Computed values

crystal  theory  remark  electron barrier height [eV]  hole barrier height [eV]
hexagonal titanium(10-10) deposited on tetragonal lutetium phosphate (110)  r2SCAN+rVV10 with HSE06 band edges  this method failed a lab check: a barrier's change between two metals on one substrate  2.53  5.76
fcc aluminum(110) deposited on perovskite yttrium scandate (001)  r2SCAN+rVV10 with HSE06 band edges  this method failed a lab check: a barrier's change between two metals on one substrate  3.01  3.30
cubic iron(110) deposited on trigonal germanium dioxide (01-11), lattice match 2  r2SCAN+rVV10 with HSE06 band edges  this method failed a lab check: a barrier's change between two metals on one substrate  1.95  3.48
L12 ThRh3(100) deposited on cubic calcium sulfide (100)  r2SCAN+rVV10 with HSE06 band edges  this method failed a lab check: a barrier's change between two metals on one substrate  0.320  3.08
AlB2-type yttrium disilicide (10-10) deposited on cubic barium oxide (100)  r2SCAN+rVV10 with HSE06 band edges  this method failed a lab check: a barrier's change between two metals on one substrate  0.0235  3.20
orthorhombic dimolybdenum carbide (010) deposited on rhombohedral gallium fluoride (01-12)  r2SCAN+rVV10 with HSE06 band edges  this method failed a lab check: a barrier's change between two metals on one substrate  2.00  5.76
interface between zirconium digermanide and InGaAs2(110)  r2SCAN with HSE06 band edges  this method failed a lab check: a barrier's change between two contacts on one III–V crystal; this method failed a lab check: a barrier's change between two nitrides or other such compounds on Si or Ge  -0.163  0.682
fcc platinum(110) deposited on trigonal lanthanum oxide (01-11)  r2SCAN+rVV10 with HSE06 band edges  this method failed a lab check: a barrier's change between two metals on one substrate  2.82  2.45